Calculated properties

| Formula | Symmetry | System | Theory | Remark | Result |
|---|---|---|---|---|---|
| Sc3Zn7Ga2 | C2/m | (100) surface, 8.5 Å film | LDA | doubtful: it includes the strain energy of another functional's geometry | E_surf 1.58 J/m2 |
| Ag2GeSTe2 | Cmc21 | - | r2SCAN+SOC | doubtful: it includes the strain energy of another functional's geometry | E_form -0.12 eV/atom |
| Zn4S3Te | P-4m2 | Al substituting for Zn (next to 4 S), 1 in 16 | HSE06 | - | calculated largest gap near EF 1.783 eV; calculated HOMO-LUMO energy gap ΔEHL 0.000 eV |
| PdCo₄Zr | No. 216 | Pt_Co, on 1 of 16 sublattice sites | r2SCAN | - | D(E) averaged from about 0.4 eV below to about 0.4 eV above EF 0.874 states/eV per atom; spin polarization near EF -60.16 %; net spin magnetisation per cell 23.56 μ_B; maximum atom-resolved spin moment 1.835 μ_B |